Formula	Method	Remark	Result
a-B$_{20}$Ni$_{40}$P$_{10}$W$_{30}$	DFT (r2SCAN)	a learned potential made the glass; this method failed its lab check	κ$_{tot}$ at 600 K 8.58 W/mK
amorphous Zr50N31Al19	DFT (r2SCAN)	a learned potential made the glass; this method failed its lab check	κ$_{tot}$ at 100 K 1.25 W/mK; κ$_{tot}$ at 150 K 1.75 W/mK; κ$_{tot}$ at 200 K 2.21 W/mK; κ$_{tot}$ at 250 K 2.65 W/mK; κ$_{tot}$ at 400 K 3.97 W/mK; κ$_{tot}$ at 500 K 4.89 W/mK
non-crystalline Ta$_{51}$Cu$_{27}$N$_{22}$ (at.%)	DFT (r2SCAN)	a learned potential made the glass; this method failed its lab check	κ$_{tot}$ at 600 K 7.69 W/mK
amorphous Ni50B34W10Ta6	DFT (r2SCAN)	a learned potential made the glass; this method failed its lab check	κ$_{tot}$ at 100 K 1.85 W/mK; κ$_{tot}$ at 150 K 2.63 W/mK; κ$_{tot}$ at 200 K 3.35 W/mK; κ$_{tot}$ at 250 K 4.05 W/mK; κ$_{tot}$ at 400 K 6.11 W/mK; κ$_{tot}$ at 500 K 7.50 W/mK
a-W$_{74}$B$_{26}$ (at.%)	DFT (r2SCAN)	a learned potential made the glass; this method failed its lab check	κ$_{tot}$ at 100 K 1.98 W/mK; κ$_{tot}$ at 150 K 2.81 W/mK; κ$_{tot}$ at 200 K 3.62 W/mK; κ$_{tot}$ at 250 K 4.43 W/mK; κ$_{tot}$ at 400 K 6.82 W/mK; κ$_{tot}$ at 500 K 8.42 W/mK
a-W$_{50}$Ta$_{15}$Si$_8$B$_{27}$ (at.%)	DFT (r2SCAN)	a learned potential made the glass; this method failed its lab check	κ$_{tot}$ at 100 K 1.76 W/mK; κ$_{tot}$ at 150 K 2.49 W/mK; κ$_{tot}$ at 200 K 3.19 W/mK; κ$_{tot}$ at 250 K 3.88 W/mK; κ$_{tot}$ at 400 K 5.96 W/mK; κ$_{tot}$ at 500 K 7.39 W/mK
a-Mo$_{58}$Cu$_{23}$Zr$_{19}$ (at.%)	DFT (r2SCAN)	a learned potential made the glass; this method failed its lab check	κ$_{tot}$ at 600 K 12.1 W/mK
a-Ni$_{50}$Y$_{50}$	DFT (r2SCAN)	a learned potential made the glass; this method failed its lab check	κ$_{tot}$ at 100 K 1.72 W/mK; κ$_{tot}$ at 150 K 2.41 W/mK; κ$_{tot}$ at 200 K 3.08 W/mK; κ$_{tot}$ at 250 K 3.73 W/mK; κ$_{tot}$ at 400 K 5.68 W/mK; κ$_{tot}$ at 500 K 6.99 W/mK
a-Ni$_{50}$Mo$_{17}$B$_{33}$ (at.%)	DFT (r2SCAN)	a learned potential made the glass; this method failed its lab check	κ$_{tot}$ at 600 K 10.0 W/mK
amorphous Mo58Ti16Al14Nb12	DFT (r2SCAN)	a learned potential made the glass; some cells are partly ordered; this method failed its lab check	κ$_{tot}$ at 100 K 2.35 W/mK; κ$_{tot}$ at 150 K 3.36 W/mK; κ$_{tot}$ at 200 K 4.32 W/mK; κ$_{tot}$ at 250 K 5.27 W/mK; κ$_{tot}$ at 400 K 8.10 W/mK; κ$_{tot}$ at 500 K 10.0 W/mK
a-W$_{71}$Mg$_{29}$ (at.%)	DFT (r2SCAN)	a learned potential made the glass; the alloy has partly unmixed; some cells are partly ordered; this method failed its lab check	κ$_{tot}$ at 100 K 1.82 W/mK; κ$_{tot}$ at 150 K 2.59 W/mK; κ$_{tot}$ at 200 K 3.35 W/mK; κ$_{tot}$ at 250 K 4.10 W/mK; κ$_{tot}$ at 400 K 6.35 W/mK; κ$_{tot}$ at 500 K 7.87 W/mK
non-crystalline Ta$_{60}$Hf$_{35}$N$_5$ (at.%)	DFT (r2SCAN)	a learned potential made the glass; some cells are partly ordered; this method failed its lab check	κ$_{tot}$ at 600 K 9.75 W/mK